Calculated properties

reaction CH2C(C)CH2O* + O* → CH2C(C)CHO* + OH* on the Ru(10-15) surface by harmonic transition-state theory on optB88-vdW//rev-vdW-DF2 (remark: the same calculation in rev-vdW-DF2 missed its lab check on barriers) → log10(kf/s⁻¹) at 200 °C, per site at unit coverages -2.5, log10(kf/s⁻¹) at 300 °C, per site at unit coverages 0.1, log10(kf/s⁻¹) at 400 °C, per site at unit coverages 2.0, log10(k_rev/s⁻¹) at 300 °C, per site at unit coverages 0.9
MoBr4(a) + BH2(a) → MoBr3(a) + BH2Br(a) on a Mo(110) surface by harmonic transition-state theory on r2SCAN+rVV10//rev-vdW-DF2 (remark: the same calculation in rev-vdW-DF2 missed its lab check on barriers; only an estimate, as no saddle converged; a reactant or product has no intact minimum; further bonds break past the saddle) → log10(kf/s⁻¹) at 200 °C, per site at unit coverages 3.0, log10(kf/s⁻¹) at 300 °C, per site at unit coverages 4.5, log10(kf/s⁻¹) at 400 °C, per site at unit coverages 5.6